Simulation summary

- LaFeSi2 in Cmcm, (100) surface, 4.1 Å film: HSE06 (remark: doubtful: it includes the strain energy of another functional's geometry) surface formation energy 1.75 J/m2
- Ni2ZnSn3Pb in Cm: HSE06 calculated energy gap 0.00 eV